Computed values

| Formula | Space group | System | Method | Remark | Result | lab value |
|---|---|---|---|---|---|---|
| SnPt₂S₂Te₃Se | - | 2D slab, uniaxial strain of +2.4% parallel to the shortest primitive vector | PBE0@PBE | doubtful | electron affinity 3.71 eV | - |
| Hf₂ZrSnO₈ | Cmmm | under an applied pressure of 3 GPa | HSE06@PBE | - | calculated smallest direct gap 4.619 eV | - |
| Li₃Bi | P6₃/mmc | uniaxial strain ε = -1.6% along [0001] | DFT (PBE) | doubtful | static dielectric constant 14.3 | - |
| BaSrNb₂O₆ | Fm3̄m | - | DFT (PBEsol) | - | density of states within about 0.2 eV of the Fermi level 0.247 states/eV per atom | - |
| In₂PSb | R3m | biaxially strained by +1% in the (0001) plane | r2SCAN meta-GGA | - | density of states within about 0.2 eV of the Fermi level 0.033 states/eV per atom | - |
| TiReSi | P-62m | +2% uniaxial strain along [0001] | optB88-vdW | - | volume 14.7 Å³ per atom | - |
| 2H-WSe2 | P63/mmc | -4.5% uniaxial strain along [0001] | PBE+D3(BJ) | - | lowest optical phonon at the zone centre (negative if imaginary) 35.58 cm⁻¹; mean electronic relative permittivity 14.26; long-wavelength refractive index (mean over directions) 3.777 | unstrained WSe2 (P63/mmc): refractive index 4.5 (at 589 nm, only one index listed) |
| NaCdHBr₂ | Pmmm | - | PBEsol+D3(BJ) | - | volume 21.1 Å³ per atom | - |